DFT results

| Formula | Symmetry | System | Functional | Remark | Result |
|---|---|---|---|---|---|
| Fe5Co6Pt2Ni | P4mm, tetragonal | - | GGA-PBEsol | - | net moment 1.8 μB per atom |
| MnCoSn4 | I422, tetragonal | +0.75% biaxial strain in the (110) plane | GGA-PBE | doubtful | lattice constant a 6.595 Å; lattice constant c 5.414 Å; density 8.303 g/cm³; mean distance to the nearest neighbour 2.780 Å; shortest distance from Mn to its first shell of neighbours 2.707 Å; longest distance from Mn to its first shell of neighbours 2.826 Å |